Bi7Sb3 [R3m]; r2SCAN+rVV10; R at λ = 450 nm: 79 %; R at λ = 550 nm: 78 %; R at λ = 633 nm: 73 %; R at λ = 650 nm: 72 %
Mg4IrPt3 [P4/mmm]; r2SCAN; R at λ = 450 nm: 60 %; R at λ = 550 nm: 67 %; R at λ = 633 nm: 71 %; R at λ = 650 nm: 71 %
Mg12Ag6Al [R-3]; r2SCAN; R at λ = 450 nm: 82 %; R at λ = 550 nm: 82 %; R at λ = 633 nm: 83 %; R at λ = 650 nm: 83 %
Sr3Au8Bi [R3m]; r2SCAN; R at λ = 450 nm: 51 %; R at λ = 550 nm: 58 %; R at λ = 633 nm: 62 %; R at λ = 650 nm: 61 %
MgAg4 [Immm]; r2SCAN; R at λ = 450 nm: 78 %; R at λ = 550 nm: 85 %; R at λ = 633 nm: 91 %; R at λ = 650 nm: 92 %
BaLaMg2In2 [P-3m1]; r2SCAN; R at λ = 450 nm: 55 %; R at λ = 550 nm: 54 %; R at λ = 633 nm: 54 %; R at λ = 650 nm: 53 %
K3Zn4F12 [Im-3m]; r2SCAN; R at λ = 450 nm: 1 %; R at λ = 550 nm: 0.0 %; R at λ = 633 nm: 1 %; R at λ = 650 nm: 0.0 %
Co5Zn2SiB2 [P4/mbm]; r2SCAN; R at λ = 450 nm: 41 %; R at λ = 550 nm: 47 %; R at λ = 633 nm: 53 %; R at λ = 650 nm: 54 %
Hf3Ni2CuAl3 [P-62m]; r2SCAN; R at λ = 450 nm: 60 %; R at λ = 550 nm: 58 %; R at λ = 633 nm: 57 %; R at λ = 650 nm: 57 %
Mg2Cu3Ga4 [Fmmm]; r2SCAN; R at λ = 450 nm: 75 %; R at λ = 550 nm: 74 %; R at λ = 633 nm: 75 %; R at λ = 650 nm: 75 %
La2Ni4P3 [I-4m2]; r2SCAN; R at λ = 450 nm: 41 %; R at λ = 550 nm: 46 %; R at λ = 633 nm: 48 %; R at λ = 650 nm: 49 %
La2CoRhN [P4/mmm]; r2SCAN; R at λ = 450 nm: 49 %; R at λ = 550 nm: 52 %; R at λ = 633 nm: 55 %; R at λ = 650 nm: 55 %